Calculated properties

formula & space group & experimental value & theory & result \\
\hline
NaBaSeF & P4/nmm & - & HSE & calculated least direct gap 3.86 eV \\
LaICl₂ & P2₁/m, monoclinic & - & HSE & calculated least direct gap 4.08 eV \\
PbSn(BF4)F3 & P1 & - & HSE & calculated least direct gap 5.65 eV \\
Cs₂NaBAs₂ & C2/m, monoclinic & - & r2SCAN+rVV10 & calculated least direct gap 1.80 eV \\
Na₃Sn₂Cl₇ & P1, triclinic & - & HSE & calculated least direct gap 4.09 eV \\
Na₂Al₂Si₃O₁₀·2H₂O & Fdd2, orthorhombic & - & HSE & calculated least direct gap 6.41 eV \\
In₂ZrBr₆ & R-3, rhombohedral & - & HSE & calculated least direct gap 3.02 eV \\
K₂TiSe₂S & C2/c, monoclinic & - & HSE & calculated least direct gap 1.98 eV \\
Mg₅ScAl₇Si₅N₁₈ & P1, triclinic & - & HSE & calculated least direct gap 4.84 eV \\
Ba3NbSb3O & Pnma & - & HSE & calculated least direct gap 1.26 eV \\
BeBP₃O₁₀ & P2₁, monoclinic & - & r2SCAN+rVV10 & calculated least direct gap 6.98 eV \\
hexagonal yttrium oxysulfide & - & density 4.86 g/cm³ & HSE & calculated least direct gap 4.37 eV; density 4.92 g/cm³; energy above competing phases -96 meV/atom \\
NiSi₃P₄ & I-42m, tetragonal & - & HSE & calculated least direct gap 1.00 eV \\
Te₂BrCl & C2/m, monoclinic & - & HSE06+D3 & calculated least direct gap 1.56 eV; density 5.05 g/cm³ \\
Sc2Ta4O2Se11 & C2/m & - & HSE & calculated least direct gap 0.22 eV \\
KTlSe & P21/m & - & r²SCAN & calculated least direct gap 1.95 eV \\